Calculated properties

AgAl₂Ti (110) surface [P4/mmm, tetragonal], d_slab = 4.1 Å / DFT-PBE / work function Φ 4.04 eV
ZrSnSe4, neutral Se-on-Sn antisite in a sheet, 36-atom cell, from the pure elements / PET-MAD-S 1.6 (machine-learned potential) / E_form 1.94 eV
In₂SSe [P3m1, trigonal], 2D slab, 2 layers thick / PBE+D3(BJ) / cleavage energy Ecl 0.31 J/m²
Cu3Au-type Pt₃Ti, substitutional Ni on the Pt site, substituted fraction x = 1/24 / DFT-PBEsol (remark: doubtful) / DOS within ~0.4 eV of EF 0.547 states/eV per atom
Ga₃InSe₂Te₂ [P3m1, trigonal], substitutional Ge on the Ga site (next to 1 Ga and 3 Se), substituted fraction x = 1/12 / PBE+D3 (remark: doubtful: it includes the strain energy of another functional's geometry) / substitution energy 1.26 eV
HfZr3O8 [Amm2], N substituting for O (site 1 of 6), 12.5% N / DFT-PBE / total magnetization of the cell 1 μB / highest spin moment of any atom 0.531 μB
wurtzite zinc oxide (101̄0) surface, d_slab = 5.6 Å / DFT-PBEsol / calculated smallest valence-to-conduction band gap at the same k-point 1.305 eV; vs experiment: bulk ZnO (hexagonal, P63mc): band gap = 3.3 eV
Ge₃Si₂Sn [P3m1, trigonal], neutral Si vacancy (site 2 of 2), 24-atom simulation cell / DFT (LDA) / DOS within ~0.4 eV of EF 0.213 states/eV per atom
Ga₈N₃P₅ [I4̄m2, tetragonal] / DFT-PBE / average volume per atom 17.2 Å^3/atom
GeSiW [I4mm, tetragonal], substitutional Zn on the Si site, substituted fraction x = 1/9 / DFT-PBEsol / unit-cell parameter a 3.254 Å / c-axis lattice parameter 8.058 Å / average bond length at the dopant site (10 nearest neighbors) 2.680 Å / relative change in volume per atom 0.386 %
Fe3Co2Ni [Cmmm] / MACE-MPA-0 (machine-learned potential) (remark: doubtful: it relaxed to a cell whose proportions differ from the given one's by over 8%) / min. optical phonon freq. at Γ (imag. as negative) 90.82 cm-1
NbS (niobium monosulfide) [P6̄m2, hexagonal] / DFT-PBEsol / DOS within ~0.2 eV of EF 0.594 states/eV per atom / mean Fermi velocity ⟨vF⟩ 5.865 10⁵ m/s